We ran MACE-MPA-0 (a learned potential that was trained on PBE), at its own relaxed structure and not DFT's on normal spinel magnesium aluminum oxide and found that its heat of formation is -2.93 eV/atom. Experimentally, it has a formation enthalpy of -2303.6 kJ/mol (spinel, 298 K).